Calculated properties

Compound	System	Functional	Remark	Result
H_i at the Al3Sc(111)/Ru(0001) CSL interface	interfacial solute density of one atom per 0.87 nm², 3:13 surface cells in coincidence at 16.1°, ruthenium layer strained by 2.7% and 2.7%	r²SCAN	not checked against measurements; an idealized interface, with no sites tried inside the Ru; the conductor would break within itself first	free-surface segregation energy from an interstitial site in bulk Al3Sc (negative if bound) (solute on the Ru fracture surface) -1.40 eV
interstitial C at the coincidence interface of Al3Sc(111) with Ti-terminated TiN(111)	one solute atom per 0.87 nm², matched at 1:4 surface cells, rotated by 0°, TiN strained by -3.4% and -3.4%	r²SCAN	not checked against measurements; an idealized interface, with no sites tried inside the TiN; the conductor would break within itself first	ΔE_FS of an interstitial solute, bulk Al3Sc site to TiN fracture surface (negative if bound) -0.88 eV